First-principles data

| Crystal | Case | Theory | Remark | Result |
|---|---|---|---|---|
| hydroxylated α-cristobalite SiO2(101) (single silanols, 4.9 OH/nm²) | reaction O-AlMe(OiPr)* + H2 → O-AlH(OiPr)* + CH4 (co-reactant's ligand exchange; following O-H* + AlMe2(OiPr) → O-AlMe(OiPr)* + CH4; the grafted Al is bonded to one O and one OH of the surface), 1.63 nm² cell | HSE06-D3(BJ)//r2SCAN+rVV10 | r2SCAN+rVV10 missed its lab check on barriers | activation barrier (from the adsorbed state) 1.94 eV; transition-state energy (relative to the separated reactants) 1.85 eV; reverse barrier (from the adsorbed products) 2.25 eV; overall barrier (largest rise from any state to a later one, desorption included) 1.94 eV |
| Br-terminated Ge(111) with one Br per top-layer Ge atom | etch step (*Ge)3GeBr + H2O(g) + H2O(g) → (*Ge)3Ge(OH) + HBr(g) + H2O(g) (H2O replacing Br, with a second H2O as the proton's relay), 1.25 nm² cell | rev-vdW-DF2//r2SCAN+rVV10 | r2SCAN+rVV10 missed its lab check on barriers; a higher saddle may lie on the way | activation barrier (from the adsorbed state) 1.23 eV; transition-state energy (relative to the separated reactants) 0.76 eV; reverse barrier (from the adsorbed products) 0.84 eV |
| β-Si3N4(0001) slab covered with 6.0 Cl/nm² and 6.0 NH/nm² | etch step (*N)SiCl3 + HCl(g) + H2O(g) → *NH + H2O(g) + SiCl4(g) (HCl breaking the last Si-N back bond, with H2O as the proton's relay; once the site has reacted with 2 HCl), 1.50 nm² cell | HSE06-D3(BJ)//r2SCAN+rVV10 with a ωB97M-V cluster correction | r2SCAN+rVV10 missed its lab check on barriers; includes the strain of a crowded layer | activation barrier (from the adsorbed state) 1.72 eV; transition-state energy (relative to the separated reactants) 1.13 eV; reverse barrier (from the adsorbed products) 2.90 eV; overall barrier (largest rise from any state to a later one, desorption included) 1.72 eV |
| bare silicon (111) surface, 2×2 adatom–rest-atom reconstruction | etch step F2(g) → 2 F (each on 1 Si) (F2 breaking its F-F bond), 1.54 nm² cell | r2SCAN+rVV10 | not checked against measurements; a spin crossing wasn't calculated; no saddle was found | activation barrier (from the start of the path) 0.00 eV |